a-In-Zn-O (cation ratio In:Zn = 1:1), O atom (neighbours Zn at 1.99 Å (which has 4 O), In at 2.10 Å (6 O), In at 2.23 Å (6 O), In at 2.28 Å (5 O)), defect-free, melt-quenched sample 5, broadened by 1 eV, energy scale aligned to the experimental peak of ZnO / r²SCAN with half a core hole (remark: not checked against measurements; a learned potential made the glass) / O K-edge XAS peak cross-section (1st of 2 peaks) 1.20 Mb / oxygen K-edge photoabsorption cross section at peak 2 of 2 0.94 Mb
ScF3(100) at its fivefold site, ligand transfer F* + Al(CH3)3 → CH3* + AlF(CH3)2, which hands CH3 to a top Sc atom (originally bonded to 5 F), 1.62 nm² cell / HSE06-D3(BJ)//r²SCAN+rVV10 (remark: r2SCAN+rVV10 missed its lab check on barriers; a lower path may exist; no saddle was found) / energy barrier from the adsorbed state 2.59 eV
zinc(II) oxide, copper–vacancy complex (CuZn–VO), charge state 0, total spin 1/2, point group approx. Cs / DD-PBE0 on HSE06 geometries (remark: this charge is never the stable one) / total copper spin population 0.76 electrons / total oxygen spin population 0.23 electrons / total zinc spin population 0.01 electrons
a-Ga-Zn-O (cation ratio Ga:Zn = 1:1), O atom (neighbours Ga at 1.83 Å (which has 4 O), Zn at 1.94 Å (4 O), Zn at 2.01 Å (5 O); 1.5 Å from the defect) at an O vacancy (charge +2; the missing O was bonded to 4 Zn; nearest metals Zn at 1.8 Å, Zn at 2.1 Å, Zn at 2.4 Å, Zn at 2.5 Å and Ga at 3.0 Å) / LAK on r²SCAN geometries (remark: such values missed their lab check; a learned potential made the glass) / NQCC C_Q for ¹⁷O 5.02 MHz / electric field gradient asymmetry parameter 0.56
bixbyite indium sesquioxide, aluminum–aluminum complex (AlIn–AlIn), charge +1, spin 1/2, on the In site with 6 O at a mean 2.18 Å and the In site with 6 O at a mean 2.19 Å, about C1 symmetry, nucleus: In with 6 O at 2.11 to 2.34 Å, 2.34 Å from the atom with the most spin / PBEsol on HSE06 geometries (remark: the isotropic part lacks core polarization) / A_iso(¹¹⁵In) -57.5 MHz / axial component of the ¹¹⁵In hyperfine tensor, (A∥ − a_iso)/2 -0.59 MHz
(101)-oriented α-cristobalite SiO2 with a single-silanol surface concentration of 4.9 × 10¹⁴ cm⁻², O atom (in CH3O3Zn; bonded to 2 O) of the adsorbed product of the step O-ZnMe* + O3 → O-Zn(OOOMe)* (earlier: ZnMe2 binds at O-H and loses Me as CH4), coverage 0.61 × 10¹⁴ cm⁻² / PBEsol ΔSCF on r²SCAN+rVV10 geometries (remark: its lab check passed, but had no case like this; the product may have lower forms; less sure, as electrons probably drifted into a level that the hole pulls down) / O 1s BE (vs. E_vac of the adsorbate-free surface, one-point calibration to experiment) 540.53 eV / ΔBE(O 1s) vs. the substrate peak 2.59 eV
amorphous Si2N2O surface bearing 1.7 NH2, 3.4 OH and 3.4 NH nm⁻², Br atom (no bond to the surface; accepting 3 H bonds from N, accepting an H bond from O) of reacted HBr (split into Br (with no bond to the surface) and H (on N)), coverage 0.85 × 10¹⁴ cm⁻² / r²SCAN ΔSCF on r²SCAN+rVV10 geometries (remark: its lab check passed, but had no case like this; one small patch, and a learned potential made the glass; the surface is metastable, as it has a lower form; other products may be lower) / Br 3d5/2 BE (vs. E_vac of the adsorbate-free surface, one-point calibration to experiment) 72.38 eV
bare Ag(111) substrate, ordered monolayer of the amine C10H6F17N (R-NH2 → RNH2*, R = 1H,1H,2H,2H-perfluorodecyl), 2.32 molecules/nm², 1 per cell / optB88-vdW on rev-vdW-DF2 geometries (remark: not checked against measurements; noisy by about 0.05 eV) / φ (uncoated substrate) 4.78 eV
bare Co(0001), reaction AlMe2(OiPr) → AlMe(OiPr)* + Me* (dissociative adsorption), 0.84 nm² cell / r²SCAN+rVV10 (remark: the saddle covers only a later part of the step) / Bader charge on the reacting Al atom in the transition state 2.23 e / Bader charge on the reacting C atom in the transition state -0.45 e
a-In-Ga-O (cation ratio In:Ga = 1:5), O atom (bonded to 2 Ga; 3.95 Å from the defect) at interstitial H (charge -1; as a hydroxyl; nearest metals Ga at 2.4 Å, Ga at 2.5 Å, Ga at 2.5 Å, Ga at 2.7 Å and Ga at 2.8 Å) / DFT (r2SCAN) (remark: such values missed their lab check; a learned potential made the glass; metals trap two of the electrons, and in HSE06 such forms are almost never as stable as charge +1) / NQCC C_Q for ¹⁷O -6.13 MHz / electric field gradient asymmetry parameter 0.84
gas-phase dissociation MnCp(NH2) → MnCp + NH2 / CCSD(T)//ωB97X-D3(BJ) (remark: not checked against measurements) / 0 K bond dissociation energy 3.30 eV
a-In-Zn-O (cation ratio In:Zn = 1:5), O atom (of a hydroxyl; neighbours Zn at 2.01 Å (which has 4 O), Zn at 2.10 Å (4 O), In at 2.15 Å (5 O); H at 0.997 Å; 1.0 Å from the defect) at interstitial H (charge +1; as a hydroxyl; nearest metals Zn at 2.4 Å, Zn at 2.4 Å, Zn at 2.5 Å, Zn at 2.6 Å and Zn at 2.7 Å) / DFT (r2SCAN) (remark: such values missed their lab check; a learned potential made the glass; includes a lasting rearrangement of the glass) / NQCC C_Q for ¹⁷O -4.15 MHz / electric field gradient asymmetry parameter 0.32
rock salt AlN with Mg on 4.17% of the cation sites and Ge on 4.17% of the cation sites, stress-free, one quasi-random Al44Mg2Ge2N48 cell / r²SCAN+rVV10 / effective CN of N 6.0 / average first-shell bond length of N 2.023 Å
the aqueous cleavage of the Si-Si bond of Si(OH)2-Si on an edge of a ten-atom cage cut from silicon and capped with H, as on a (100) face (a cluster model of silicon) by HF with H3O⁺, 3 further explicit waters, etchant at 1 mol/L, its parts already together, associative path / r²SCAN-D4/SMD//B3LYP-D4 (remark: this method missed its lab check; a lower path may exist) / ΔG‡(25 °C, largest rise from reactants or any earlier minimum) 82.9 kJ/mol / lg(k/s⁻¹) per bond from Eyring theory at 25 °C and c(preassociated etchant) = 1 mol/L -1.7
InMe3 adsorbed on fluorinated α-Al2O3(0001), with 5.1 terminal F and 5.1 bridging F per nm², coverage 0.73 per nm², reacted: split into InC2H6 (on F) and CH3 (on Al), 1 In-C bond opened / RPBE-D3//r²SCAN+rVV10 (remark: not checked against measurements; other products may be lower) / reactive adsorption energy E_ads vs. gas-phase adsorbate (more negative = stronger binding) -1.78 eV
zirconium (space group P63/mmc, No. 194), chromium interstitial (Cr_i) / RPBE on r²SCAN geometries / magnetic moment on the Cr atom 0 Bohr magnetons